DFT results

Pb2CsFrF6 [Fm-3m] / r²SCAN / orientationally averaged effective hole mass (harmonic average): 0.363 m₀ / maximum zone-centre phonon frequency ω_max of the modelled cell: 425.7 cm^-1
PtSn2Hf2S10 [P-3m1] / rev-vdW-DF2 / orientationally averaged effective hole mass (harmonic average): 1.580 m₀
MgCs2GeTe4 [I-42m] / GGA-PBEsol / orientationally averaged effective hole mass (harmonic average): 0.475 m₀ / Voigt–Reuss–Hill shear modulus: 8.17 GPa / Young's modulus (Voigt–Reuss–Hill average): 21.16 GPa / single-crystal elastic constant C11: 29.52 GPa / single-crystal elastic constant C12: 10.12 GPa
ZnSe2C2O6F6 [R-3] / rVV10 / orientationally averaged effective hole mass (harmonic average): 2.878 m₀ / Voigt–Reuss–Hill shear modulus: 10.19 GPa / Young's modulus (Voigt–Reuss–Hill average): 25.41 GPa / single-crystal elastic constant C11: 34.85 GPa / single-crystal elastic constant C12: 7.64 GPa / single-crystal elastic constant C13: 8.31 GPa
AlInTeS2 [Cm] / r2SCAN+rVV10 (remark: doubtful) / orientationally averaged effective hole mass (harmonic average): 2.596 m₀
NbTl2FrSe4 [I-42m] / r²SCAN / orientationally averaged effective hole mass (harmonic average): 0.638 m₀ / maximum zone-centre phonon frequency ω_max of the modelled cell: 313.8 cm^-1
Ga2CaS2Se2 [Cccm] / r²SCAN / orientationally averaged effective hole mass (harmonic average): 0.688 m₀
InGaS2 [I4/mcm] / LMBJ / orientationally averaged effective hole mass (harmonic average): 0.553 m₀
Sn2NiRuTa2 [I-42d] / GGA-PBEsol / orientationally averaged effective hole mass (harmonic average): 0.548 m₀ / Voigt–Reuss–Hill shear modulus: 77.92 GPa / Young's modulus (Voigt–Reuss–Hill average): 203.4 GPa / single-crystal elastic constant C11: 281.0 GPa / single-crystal elastic constant C12: 122.7 GPa
In2CdSiO6 [R3] / MVS (remark: doubtful) / orientationally averaged effective hole mass (harmonic average): 1.605 m₀
Pb3MgSeSTe2 [Pm] / r²SCAN / orientationally averaged effective hole mass (harmonic average): 0.646 m₀
Na6OSe2 [P-3m1] / r²SCAN / orientationally averaged effective hole mass (harmonic average): 0.774 m₀
Zn3Al2Te6 [R3] / r2SCAN+D4 / orientationally averaged effective hole mass (harmonic average): 0.627 m₀
ScBr2Cl [P1] / rVV10 / orientationally averaged effective hole mass (harmonic average): 1.033 m₀ / Voigt–Reuss–Hill shear modulus: 9.08 GPa / Young's modulus (Voigt–Reuss–Hill average): 23.09 GPa / maximum zone-centre phonon frequency ω_max of the modelled cell: 314.5 cm^-1 / mixing energy relative to ScBr3 and ScCl3 in the R-3 structure: 3.634 meV atom⁻¹ / ν_VRH: 0.272
InRbCs2F4 [P2/m] / r²SCAN (remark: doubtful) / orientationally averaged effective hole mass (harmonic average): 1.697 m₀
LaKCs2I6 [Fm-3m] / SG4 (remark: doubtful) / orientationally averaged effective hole mass (harmonic average): 1.404 m₀